Computed values

PBEsol predicts that the band of the C-O stretch of CO bonded to Ru (the higher in wavenumber of 2 such; one mode per cell) at the reacting site after the step Ru(chd)(CO)3 → Ru(chd)(CO)2* + CO (chd = 1,3-cyclohexadiene) on α-cristobalite SiO2(101) with 4.9 single silanols per nm² (1.6 nm² cell) (remark: the product may have lower forms) has an average interatomic distance in the bonds that stretch of 1.172 angstrom.